AgCuO2 (silver copper oxide) in #53 by PBEsol+DMFT => long-time d-shell moment in the paramagnet (maximum over sites) 0.330 μ_B, max. instantaneous d moment 0.835 μ_B, ratio of the quasiparticle effective mass to the band mass 1.603